HfSiC$_2$ [R3m], (11$\bar{2}$0) surface, 8.3 Å thin film; PBE0@PBE; electron affinity 2.41 eV
Ge$_2$SSe [P2$_1$/m], freestanding sheet, 2L; LDA; electron affinity 3.89 eV
Ga4AlAs5 [Cm], (010) surface, 4.0 Å film; PBEsol; electron affinity 3.61 eV
NbN [I4$_1$md], (110) surface, 13.4 Å thin film; PBE; electron affinity 2.62 eV
SrCaTi$_2$O$_6$ [I$\bar{4}$2m], (100) surface, 5.5 Å thin film; PBEsol; electron affinity 2.19 eV
Hf4CP4 [I4/mmm], (100) surface, 4.5 Å film; PBEsol; electron affinity 3.75 eV
InGaP$_2$ [Pmn2$_1$], (100) surface, 10.0 Å thin film; PBEsol; electron affinity 4.25 eV
monoclinic InGaO$_3$, (100) surface, 6.4 Å thin film; LDA; electron affinity 5.20 eV
InSb3Se3S3, sheet; LAK (remark: doubtful); electron affinity 4.10 eV
YNbO$_4$ [P2/c], (001) surface, 5.3 Å thin film; PBE; electron affinity 2.90 eV
Al$_2$GaP$_2$As [Imm2], (010) surface, 3.9 Å thin film; PBE0@PBE; electron affinity 3.09 eV
hexagonal GeO$_2$, (0001) surface, 7.5 Å thin film; HSE06@PBE; electron affinity 4.80 eV